[GFN1-xTB (tight binding)] W3TaS2Se6 (Pmm2, No. 25), neutral point defect V_{Se} (site 1 of 3), calculated in a cell of 24 atoms: near-Fermi-level density of states (DOS, window half-width ≈ 0.4 eV) = 0.277 states/eV per atom
[DFT-PBEsol] Zr4BTe4 (C2/m), (010) surface, 5.6 Å film: surface formation energy = 1.15 J m-2
[DFT (r2SCAN)] MgIn2Se4 (P-42m), Br substituting for Se, 1 in 16: a = 5.906 Å, cell parameter along the c axis = 5.892 Å, average nearest-neighbor distance at the 3-coordinate dopant site = 2.785 Å, per-atom volume change ΔV/V_0 = 2.238 %
[SOGGA] diamond cubic Sn, point defect Y_{Sn}, 1 out of 32 (remark: doubtful): near-Fermi-level density of states (DOS, window half-width ≈ 0.4 eV) = 0.222 states/eV per atom
[DFT (r2SCAN)] TlLi2Cl3, (010) film, film thickness ~8 Å, plane indexed on the ordered lattice: E_vac − E_VBM = 6.49 eV
[r2SCAN+D3(BJ)] Ga3In3Se5Te (P3m1, No. 156), neutral point defect In_{Ga} (site 2 of 3), 48-atom cell, chemical potentials of the pure elements: E_form = -0.03 eV
[hybrid DFT (HSE06)] Al5As4Sb (Imm2, No. 44), neutral point defect Sb_{Al} (next to 4 As), 30-atom cell, chemical potentials of the pure elements: E_form = 2.94 eV
[DFT (r2SCAN)] MnSb4Se7 (C2/m), neutral Sb vacancy (6-fold site), 36-atom cell (remark: not the ground state): mean outward displacement of first-shell atoms from the defect site = 0.028 Å, maximum host-atom displacement Δr_max = 0.922 Å
[DFT (r2SCAN)] NaHf2VF11 (C2/m), O substituting for F (site 1 of 5), 1 in 22: a = 9.050 Å, b = 6.743 Å, cell parameter along the c axis = 7.632 Å, average nearest-neighbor distance at the 2-coordinate dopant site = 1.922 Å, per-atom volume change ΔV/V_0 = -2.467 %
[DFT (r2SCAN)] V2Mg2O7 (C2/m, No. 12), (110) surface plane, 15.1 Å thick film: surface formation energy = 0.68 J m-2
[optB88-vdW] Mg2SeI2 (R-3m, No. 166), sheet, 1L: hole conductivity effective mass (directional harmonic mean) = 0.432 mₑ
[r2SCAN+SOC] AgCu2Al (P4mm), neutral Ag vacancy, 32-atom cell, from the pure elements (remark: doubtful: it includes the strain energy of another functional's geometry): E_form = 0.98 eV
[DFT (r2SCAN)] AgC2N3 (Pnma, No. 62), point defect Mg_{Ag}, 1 out of 8: substitution energy E_sub = -2.14 eV
[hybrid DFT (HSE06)] Hg2Zn3Se2Te3 (Imm2, No. 44) (remark: doubtful: it includes the strain energy of another functional's geometry): E_mix (ref. Zn5Se2Te3 and Hg5Se2Te3, both Imm2) = 6.684 meV atom⁻¹
[PET-OMAD-S (machine-learned potential)] In4Au6PdCu5 (Fmmm, No. 69): heat of formation = -0.12 eV per atom
[DFT (r2SCAN)] Ga4NiPd2Ca (R-3m, No. 166), point defect Pt_{Pd}, 1 out of 8: substitution energy E_sub = -0.31 eV
[MACE-MPA-0 (machine-learned potential)] Sc2Pd12BiSb (I4/mmm): incompressibility = 143 GPa
[r2SCAN+rVV10] CaCoSb2 (P4/nmm): near-Fermi-level density of states (DOS, window half-width ≈ 0.4 eV) = 0.536 states/eV per atom, degree of spin polarisation around E_F = -8.69 %, maximum atom-resolved spin moment = 1.039 Bohr magnetons
[DFT-PBEsol] SnNbTi2 (Cmcm, No. 63): heat of formation = -0.38 eV per atom
[DFT-PBEsol] GaCu2AuS4 (I-42m, No. 121), point defect P_{S}, 1 out of 16: near-Fermi-level density of states (DOS, window half-width ≈ 0.4 eV) = 0.546 states/eV per atom
[DFT-PBEsol] HgTlAsS3 (Cmce, No. 64), point defect Ga_{Hg}, 1 out of 4 (remark: doubtful): a = 8.077 Å, average nearest-neighbor distance at the 4-coordinate dopant site = 2.302 Å, per-atom volume change ΔV/V_0 = -1.918 %
[WC] Cd6S5Te (C2, No. 5): hole conductivity effective mass (directional harmonic mean) = 0.253 mₑ
[r2SCAN+D3(BJ)-ATM] ZrSSe (Pmn21, No. 31), sheet, 5-layer stack (remark: doubtful): E_vac − E_VBM = 6.10 eV
[DFT-PBEsol] Sn2Ag2Ba3 (C2/m, No. 12): near-Fermi-level density of states (DOS, window half-width ≈ 0.2 eV) = 0.609 states/eV per atom
[PBEsol+D3(BJ)] Ga6N2P3As (P3m1), neutral P vacancy (site 1 of 3), 36-atom cell (remark: doubtful): cell spin magnetic moment = 0.996 Bohr magnetons
[HSEsol] Bi2Sb4SeTe8 (Cm, No. 8), sheet, 2-layer stack (remark: doubtful): electron affinity = 4.29 eV
[OFR2] NbVMo6 (Amm2), Zr substituting for Nb, 1 in 4: near-Fermi-level density of states (DOS, window half-width ≈ 0.4 eV) = 0.554 states/eV per atom
[HSE03] Ta2Fe3Co (P63/mmc), (10-10) surface, 8.1 Å film: work function φ = 4.35 eV
[MS0] AlCu, (010) film, about 8 Å thick (on the ordered crystal's own axes), with In for the outermost Al: work function φ = 4.30 eV
[MACE-MPA-0 (machine-learned potential)] Sr2ZnSbP (Ima2): heat of formation = -0.85 eV per atom
[DFT-PBEsol] Al5Si (P-62m, No. 189), (10-10) surface plane, 16.9 Å thick film: work function φ = 4.12 eV
[TM] NiCuK2F6 (I4/mmm, No. 139) (remark: doubtful): calculated largest energy gap near the Fermi level = 0.742 eV, calculated HOMO-LUMO gap = 0.000 eV